DFT results

| formula | case | theory | remark | ionisation energy (mean of both faces) [eV] | electron affinity (mean of both faces) [eV] | calculated band gap (counting any surface states) [eV] |
|---|---|---|---|---|---|---|
| unsupported 6-cation-layer HfO2 (100) slab cleaved from the monoclinic P21/c phase | 1 × (O → 2 F) per face per cell, cell area 27 Å² | r2SCAN+rVV10 | not checked against measurements; the k-mesh can miss a band edge | 9.14 | 4.42 | 4.73 |
| unsupported 3-cation-layer Hf0.5Zr0.5O2 (-101) slab cleaved from the monoclinic P21/c phase | alternately stacked hafnium and zirconium planes, uncoated | one-shot HSE06 on r2SCAN+rVV10 orbitals and geometries | not checked against measurements; the film left that phase as it relaxed, and what it became depends on the search; the k-mesh can miss a band edge | 7.92 | 2.46 | 5.46 |